Simulation summary

compound	symmetry	case	theory	G0W0 electron lifetime at 2 eV [fs]	electron λ_inel (2 eV, G₀W₀) [nm]	inelastic lifetime τ of 2 eV holes in the G0W0 approximation [fs]	hole IMFP at 2 eV (G0W0) [nm]	electron λ_inel (5 eV, G₀W₀) [nm]
Cu5AlSi	Cm	start: r²SCAN	G0W0 from r2SCAN	16.6	14.7	19.3	8.5	3.2